DFT results

compound & space group & case & functional & remark & Fermi contact hyperfine parameter a of ¹¹⁵In [MHz] & ¹¹⁵In dipolar hyperfine coupling T (A∥ = A$_{iso}$ + 2T) [MHz] \\
\hline
bixbyite In2O3 & Ia-3 & N on O's site next to N on O's site, charge +1, spin 1/2, about C2 symmetry, nucleus: In with 5 O at 2.11 to 2.24 Å and 1 N at 2.30 Å, 2.3 Å from the atom with the most spin, mean of 2 alike & DD-PBE0 on HSE06 geometries & rough, as it's sensitive to the k-mesh; the isotropic part lacks core polarization & -39.6 & 4.69 \\
InGaZnO4 & P2/m & N on O's site next to a vacancy of In, Ga and Zn ordered in rows, charge 0, spin 1, on the In site with 6 O at a mean 2.19 Å and the O site with 1 Ga and 3 In at a mean 2.15 Å, about C1 symmetry, nucleus: In with 5 O at 2.09 to 2.26 Å and 1 N at 2.45 Å, 2.45 Å from the atom with the most spin & r2SCAN on HSE06 geometries & the isotropic part lacks core polarization & 127 & 10.4 \\